Calculated properties

| Formula | Space group | Theory | Magnetic moment per atom [μ_B/atom] |
|---|---|---|---|
| molybdenum digermanide | Pnma, no. 62 | r2SCAN meta-GGA | 0.0 |